Simulation summary

Compound; Method; Remark; Result
I-42d CuAlTe2(110) on F-43m GaSb(110); HSE; this method missed its lab check; Ec(CuAlTe2) - Ec(GaSb) 0.86 eV
ZnTe(110) (F-43m)/CuGaTe2(110) (I-42d); r2SCAN+rVV10 with HSE06 band edges; this method missed its lab check; Ec(ZnTe) - Ec(CuGaTe2) 0.43 eV
CuGaSe2(110) (I-42d)/GaP(110) (F-43m); HSE; this method missed its lab check; Ec(CuGaSe2) - Ec(GaP) -0.66 eV
InP(100) (F-43m)/CdSe(100) (F-43m), fit 4; r2SCAN+rVV10 with dielectric-dependent hybrid r2SCAN band edges; this method missed its lab check; Ec(InP) - Ec(CdSe) 0.03 eV